{"compound": "trinickel silicide", "space_group": "Pm3̄m", "system": "+2% (001) biaxial strain", "method": "GGA-PBEsol", "lowest ω_opt(Γ) (< 0 if imaginary) [cm^-1]": 187.7}
{"compound": "KAg2PS4", "space_group": "I-42m", "system": "+3% biaxial strain in the (100) plane, other dimensions held", "method": "GGA-PBE", "hole conductivity effective mass (directional harmonic mean) [m₀]": 0.644}
{"compound": "SnMg₂GeO₆", "space_group": "R3", "system": "-0.5% (0001) biaxial strain", "method": "MACE-MPA-0 (machine-learned potential)", "E_strained − E_unstrained [meV atom⁻¹]": 0.630, "avg. in-plane stress (+ = tension) [GPa]": -1.859}
{"compound": "SnPbP₂", "space_group": "R3m", "method": "PBE+D3(BJ)", "heat of formation [eV per atom]": 0.13}
{"compound": "sodium manganese trifluoride", "space_group": "Pm3̄m", "method": "GGA-PBE", "remark": "not the ground state", "lowest ω_opt(Γ) (< 0 if imaginary) [cm^-1]": -105.8}
{"compound": "Al₄GaInN₆", "space_group": "Cm", "system": "-1.6% (100) biaxial strain", "method": "GGA-PBEsol", "average electron effective mass [m₀]": 0.26}
{"compound": "Al4Sb2AsP", "space_group": "P-42m", "method": "GGA-PBE", "remark": "without LO-TO splitting", "ω_max(Γ) [cm^-1]": 366}
{"compound": "Ba3BPO7", "space_group": "P63mc", "system": "+0.75% uniaxial strain along [0001]", "method": "GGA-PBE", "E_strained − E_unstrained [meV atom⁻¹]": 0.269, "applied uniaxial stress (σ > 0 for tension) [GPa]": 0.696}